When CuSr$_2$O$_2$Se (#123) is calculated with r2SCAN meta-GGA, the total magnetic moment per atom is 0.00 μ_B/atom. When CaTa4O11 (P6322) is calculated with r2SCAN meta-GGA, the total magnetic moment per atom is 0.00 μ_B/atom. When Pt$_5$Fe$_4$ (#139) is calculated with r2SCAN meta-GGA (remark: the magnetic order is undecided), the total magnetic moment per atom is 1.66 μ_B/atom. When WAl6 (Cmcm) is calculated with r2SCAN+rVV10, the total magnetic moment per atom is 0.00 μ_B/atom.